Computed values

When Mo(CO)6 adsorbed on a full inhibitor layer of acetic acid (bound by AcOH + OH* → C2H3O2* + H2O; 5.4 per nm²), less one molecule per cell, on OH-terminated amorphous Al<sub>2</sub>O<sub>3</sub> (7.2 OH nm⁻²) (A = 1.11 nm² per cell) is calculated with transition-state theory on optB88-vdW//r2SCAN+rVV10 (remark: not checked against measurements; one patch of a glass that a learned potential made; the reference layer relaxed to a lower form; the slab has a lower form; with estimated vibrations), the Arrhenius parameter E<sub>a</sub> of molecular desorption at 250 °C is 0.77 eV, the log10 of the rate constant for non-dissociative desorption in s⁻¹ at 150 °C is 7.3, the log10 of the rate constant for non-dissociative desorption in s⁻¹ at 250 °C is 9.0 and the log10 of the rate constant for non-dissociative desorption in s⁻¹ at 350 °C is 10.2. We ran transition-state theory on r2SCAN+rVV10 on MoCl5 adsorbed on a full inhibitor layer of N,N-dimethylaniline (bound by PhNMe2 → C8H10N* + ½ H2; 2.0 per nm²) on bare Mo(110) (1.54 nm² cell) (remark: not checked against measurements; with estimated vibrations) and found that its Arrhenius parameter E<sub>a</sub> of molecular desorption at 400 °C is 3.11 eV, its lg(A/s⁻¹) for desorption of the undissociated molecule, T = 400 °C is 18.1, its log10 of the rate constant for non-dissociative desorption in s⁻¹ at 250 °C is -11.9, its log10 of the rate constant for non-dissociative desorption in s⁻¹ at 400 °C is -5.2 and its log10 of the rate constant for non-dissociative desorption in s⁻¹ at 550 °C is -1.0. We ran transition-state theory on r2SCAN+rVV10 on tetrakis(dimethylamido)hafnium adsorbed on a full inhibitor layer of trichloro(propyl)silane (bound by Si(nPr)Cl3 → SiC3H7Cl* + 2 Cl*; 1.3 per nm²) on clean (0001) surface of ruthenium (A = 1.57 nm² per cell) (remark: not checked against measurements; the inhibitors move aside, over an unknown barrier; with estimated vibrations) and found that its Arrhenius parameter E<sub>a</sub> of molecular desorption at 250 °C is 1.91 eV, its lg(A/s⁻¹) for desorption of the undissociated molecule, T = 250 °C is 23.6, its log10 of the rate constant for non-dissociative desorption in s⁻¹ at 150 °C is 0.8, its log10 of the rate constant for non-dissociative desorption in s⁻¹ at 250 °C is 5.2 and its log10 of the rate constant for non-dissociative desorption in s⁻¹ at 350 °C is 8.1. We ran transition-state theory on rev-vdW-DF2//r2SCAN+rVV10 on GeCl4 adsorbed on OH-terminated amorphous SiO<sub>2</sub> (4.1 OH nm⁻²) (A = 1.45 nm² per cell) (remark: not checked against measurements; one patch of a glass that a learned potential made; the reference surface relaxed to a lower form; the slab has a lower form) and found that its Arrhenius parameter E<sub>a</sub> of molecular desorption at 250 °C is 0.45 eV, its log10 of the rate constant for non-dissociative desorption in s⁻¹ at 150 °C is 10.6, its log10 of the rate constant for non-dissociative desorption in s⁻¹ at 250 °C is 11.6, its log10 of the rate constant for non-dissociative desorption in s⁻¹ at 350 °C is 12.3 and its log10 of the rate constant for non-dissociative desorption in s⁻¹ at 450 °C is 12.8. We ran transition-state theory on HSE06-D3(BJ)//r2SCAN+rVV10 on bis(cyclopentadienyl)dimethylhafnium adsorbed on β-Si3N4(0001) with 6.0 OH and 6.0 NH per nm² (1.50 nm² cell) (remark: not checked against measurements; the slab has a lower form) and found that its Arrhenius parameter E<sub>a</sub> of molecular desorption at 250 °C is 0.65 eV, its log10 of the rate constant for non-dissociative desorption in s⁻¹ at 150 °C is 9.8, its log10 of the rate constant for non-dissociative desorption in s⁻¹ at 250 °C is 11.3, its log10 of the rate constant for non-dissociative desorption in s⁻¹ at 350 °C is 12.3 and its log10 of the rate constant for non-dissociative desorption in s⁻¹ at 450 °C is 13.0. We ran transition-state theory on HSE06-D3(BJ)//r2SCAN+rVV10 on (ethylcyclopentadienyl)(pyrrolyl)ruthenium adsorbed on OH-terminated amorphous HfO<sub>2</sub> (6.7 OH nm⁻²) (A = 1.19 nm² per cell) (remark: not checked against measurements; one patch of a glass that a learned potential made) and found that its Arrhenius parameter E<sub>a</sub> of molecular desorption at 250 °C is 2.00 eV, its log10 of the rate constant for non-dissociative desorption in s⁻¹ at 150 °C is -5.2, its log10 of the rate constant for non-dissociative desorption in s⁻¹ at 250 °C is -0.6, its log10 of the rate constant for non-dissociative desorption in s⁻¹ at 350 °C is 2.5 and its log10 of the rate constant for non-dissociative desorption in s⁻¹ at 450 °C is 4.7. When bis(tert-butylimido)bis(dimethylamido)molybdenum adsorbed on amorphous WO<sub>3</sub> with an OH density of 4.1 nm⁻², as a model of native W oxide (A = 1.46 nm² per cell) is calculated with transition-state theory on optB88-vdW//r2SCAN+rVV10 (remark: not checked against measurements; one patch of a glass that a learned potential made), the Arrhenius parameter E<sub>a</sub> of molecular desorption at 250 °C is 1.54 eV, the log10 of the rate constant for non-dissociative desorption in s⁻¹ at 150 °C is 3.4, the log10 of the rate constant for non-dissociative desorption in s⁻¹ at 250 °C is 6.9, the log10 of the rate constant for non-dissociative desorption in s⁻¹ at 350 °C is 9.3 and the log10 of the rate constant for non-dissociative desorption in s⁻¹ at 450 °C is 11.0. We ran transition-state theory on r2SCAN+rVV10 on MoF6 adsorbed on TiN(111) capped with a complete F layer in place of the next N layer (A = 0.93 nm² per cell) (remark: not checked against measurements; includes a rearrangement of the surface) and found that its Arrhenius parameter E<sub>a</sub> of molecular desorption at 250 °C is 2.02 eV, its lg(A/s⁻¹) for desorption of the undissociated molecule, T = 250 °C is 15.9, its log10 of the rate constant for non-dissociative desorption in s⁻¹ at 150 °C is -8.2, its log10 of the rate constant for non-dissociative desorption in s⁻¹ at 250 °C is -3.5, its log10 of the rate constant for non-dissociative desorption in s⁻¹ at 350 °C is -0.4 and its log10 of the rate constant for non-dissociative desorption in s⁻¹ at 450 °C is 1.8. When bis(ethylcyclopentadienyl)ruthenium adsorbed on a full inhibitor layer of bis(dimethylamino)dimethylsilane (bound by SiMe2(NMe2)2 + H* → SiC4H12N* + C2H7N; 1.4 per nm²), less one molecule per cell, on Cu<sub>2</sub>O(100) with 5.6×10¹⁴ cm⁻² bridging OH (copper native oxide model) (A = 1.43 nm² per cell) is calculated with transition-state theory on rev-vdW-DF2//r2SCAN+rVV10 (remark: not checked against measurements; with estimated vibrations), the Arrhenius parameter E<sub>a</sub> of molecular desorption at 250 °C is 0.94 eV, the log10 of the rate constant for non-dissociative desorption in s⁻¹ at 150 °C is 7.1, the log10 of the rate constant for non-dissociative desorption in s⁻¹ at 250 °C is 9.2 and the log10 of the rate constant for non-dissociative desorption in s⁻¹ at 350 °C is 10.7. We ran transition-state theory on optB88-vdW//r2SCAN+rVV10 on trimethylaluminium adsorbed on a full inhibitor layer of aniline (bound by aniline → C6H6N* + ½ H2; 2.0 per nm²), less one molecule per cell, on bare W(110) (1.48 nm² cell) (remark: not checked against measurements; with estimated vibrations) and found that its Arrhenius parameter E<sub>a</sub> of molecular desorption at 250 °C is 1.85 eV, its log10 of the rate constant for non-dissociative desorption in s⁻¹ at 150 °C is -2.7, its log10 of the rate constant for non-dissociative desorption in s⁻¹ at 250 °C is 1.5 and its log10 of the rate constant for non-dissociative desorption in s⁻¹ at 350 °C is 4.3. When bis(acetylacetonato)dicarbonylruthenium adsorbed on bare TiSi<sub>2</sub>(001) in the C54 phase (A = 1.57 nm² per cell) is calculated with transition-state theory on optB88-vdW//r2SCAN+rVV10 (remark: not checked against measurements; a lower, reacted state exists; includes a rearrangement of the surface; the adsorbed molecule has a nearly broken bond; the slab has a lower form), the Arrhenius parameter E<sub>a</sub> of molecular desorption at 250 °C is 4.39 eV, the log10 of the rate constant for non-dissociative desorption in s⁻¹ at 150 °C is -30.0, the log10 of the rate constant for non-dissociative desorption in s⁻¹ at 250 °C is -20.0, the log10 of the rate constant for non-dissociative desorption in s⁻¹ at 350 °C is -13.2 and the log10 of the rate constant for non-dissociative desorption in s⁻¹ at 450 °C is -8.3. When RuO4 adsorbed on a full inhibitor layer of hexafluoroacetylacetone (enol) (bound by Hhfac → C5HO2F6* + ½ H2; 2.7 per nm²), less one molecule per cell, on clean (111) surface of copper (A = 1.48 nm² per cell) is calculated with transition-state theory on rev-vdW-DF2//r2SCAN+rVV10 (remark: not checked against measurements; with estimated vibrations), the Arrhenius parameter E<sub>a</sub> of molecular desorption at 250 °C is 2.62 eV, the log10 of the rate constant for non-dissociative desorption in s⁻¹ at 150 °C is -14.2, the log10 of the rate constant for non-dissociative desorption in s⁻¹ at 250 °C is -8.2 and the log10 of the rate constant for non-dissociative desorption in s⁻¹ at 350 °C is -4.2.